Computed values

We ran LAK on r²SCAN geometries on an O atom (neighbours Zn at 1.96 Å (which has 5 O), In at 2.12 Å (4 O), In at 2.16 Å (5 O), In at 2.36 Å (7 O); 3.14 Å from the defect) at an O vacancy holding one H (charge 0; as H on metal; the missing O was bonded to 2 In and 1 Zn; nearest metals In at 2.0 Å, In at 2.0 Å, Zn at 2.2 Å, Ga at 2.9 Å and Ga at 3.0 Å) in amorphous-phase InGaZnO₄ (remark: a learned potential made the glass; it may ionize in a larger cell; this form is never the stable one in HSE06) and found that its s-projected atomic spin population (PAW sphere) is 0.009 electrons and its α minus β p-electron population in the atom's PAW sphere is 0.066 electrons.
We ran r2SCAN on an H atom (neighbours Ga at 1.58 Å (which has 3 O); nearest O at 2.70 and 2.71 Å) at an O vacancy holding one H (charge 0; as H on metal; the missing O was bonded to 2 Ga and 1 Zn; nearest metals Ga at 1.7 Å, Ga at 2.0 Å, Zn at 2.1 Å, Zn at 2.5 Å and Zn at 3.4 Å) in amorphous Ga-Zn oxide (Ga:Zn = 1:2) (remark: a learned potential made the glass; this form is never the stable one in HSE06) and found that its s-projected atomic spin population (PAW sphere) is 0.020 electrons.
When a Ga atom (neighbours O at 1.84, 1.86 and 1.87 Å; nearest metal Zn at 2.92 Å; 1.92 Å from the defect) with the most spin in its sphere at an O vacancy holding one H (charge 0; as H on metal; the missing O was bonded to 1 In and 2 Ga; nearest metals Ga at 1.7 Å, Ga at 1.9 Å, In at 2.4 Å, Ga at 3.4 Å and Zn at 3.5 Å) in amorphous multicomponent oxide with In, Ga and Zn cations in a mole ratio of 1:4:1 is calculated with LAK on r²SCAN geometries (remark: a learned potential made the glass; it may ionize in a larger cell; this form is never the stable one in HSE06), the s-projected atomic spin population (PAW sphere) is 0.158 electrons, the α minus β p-electron population in the atom's PAW sphere is 0.123 electrons and the d contribution to the atomic spin moment inside the PAW sphere is 0.000 electrons.
We ran LAK on r²SCAN geometries on an O atom (neighbours Ga at 1.85 Å (which has 4 O), Ga at 1.98 Å (4 O), In at 2.13 Å (6 O); 3.9 Å from the defect) at an O vacancy holding one H (charge 0; as H on metal; the missing O was bonded to 4 Ga; nearest metals Ga at 1.7 Å, Ga at 2.0 Å, Ga at 2.1 Å, Ga at 2.1 Å and Ga at 3.3 Å) in amorphous In-Ga oxide (In:Ga = 1:2) (remark: a learned potential made the glass; this form is never the stable one in HSE06) and found that its s-projected atomic spin population (PAW sphere) is 0.008 electrons and its α minus β p-electron population in the atom's PAW sphere is 0.061 electrons.